First-principles data

S/CoSi₂(111) (Si-Co-Si trilayer termination) at 8.2 S nm⁻², from the clean surface, 1.10 nm^2 surface supercell
functional: r2SCAN+rVV10
remark: a rebuilt layer, which a real surface needn't reach; from a provisional projection
mean ICOHP of the intact back bonds to Si before the modification (surface Co bonded to 1 S of the added atoms): -1.99 eV
mean ICOHP of the intact back bonds to Si after the modification (surface Co bonded to 1 S of the added atoms): -1.91 eV

initially bare 4H-SiC(11-20), after adsorbing 11.2 HF per nm², 1.07 nm² cell
functional: r2SCAN+rVV10
remark: a rebuilt layer, which a real surface needn't reach; from a provisional projection
mean ICOHP of the intact back bonds to Si before the modification (lifted surface C bonded to 2 H of the added atoms): -9.20 eV
mean ICOHP of the intact back bonds to Si after the modification (lifted surface C bonded to 2 H of the added atoms): -7.70 eV